| formula | symmetry | system | theory | remark | Hf-177 isotropic HFCC [MHz] | ¹⁷⁷Hf anisotropic hyperfine parameter b (A∥ = a + 2b) [MHz] |
|---|---|---|---|---|---|---|
| monoclinic hafnia | P2_1/c | N–Si defect pair (N(O)–Si(Hf)), charge 0, spin 1/2, on the O site with 4 Hf at a mean 2.20 Å, about C1 symmetry, nucleus: Hf with 6 O at 2.03 to 2.23 Å and 1 N at 2.44 Å, 2.44 Å from the atom with the most spin | DD-PBE0 on HSE06 geometries | this charge is never the stable one; the isotropic part lacks core polarization | -0.75 | 2.67 |